First-principles data

HfZr7C4P (R3m) by DFT-LDA => computed band gap 0.00 eV
strontium peroxide (I4/mmm), 9 GPa by HSE06+BSE => binding energy of the lowest direct exciton 1.322 eV, refractive index at 589 nm with excitons 1.900
WNi₂Si₃ (R3m) by HSE06 hybrid DFT => density of states within about 0.2 eV of the Fermi level 0.316 states/eV per atom
Mo₂Ru₇Co₃ (Pm) by r2SCAN meta-GGA => density of states within about 0.4 eV of the Fermi level 0.891 states/eV per atom, spin polarisation near the Fermi level -9.34 %, largest spin moment on one atom 1.559 μB